DFT results

Li6Nb2O7 (C2/c); HSE06 hybrid DFT; computed least direct gap 1.64 eV; computed band gap with spin-orbit coupling 1.22 eV; density 3.94 g/cm³; energy above competing phases 45 meV/atom
Li3CoFe2O6 (C2/m, No. 12); HSE06 hybrid DFT; computed least direct gap 3.35 eV
In5P3Te3 (P2221); HSE06 hybrid DFT; computed least direct gap 0.67 eV; computed band gap with spin-orbit coupling 0.61 eV
zinc-blende GaN (F-43m); HSE06 hybrid DFT; computed least direct gap 3.00 eV; computed band gap with spin-orbit coupling 3.00 eV [measured: band gap = 3.3 eV (cubic)]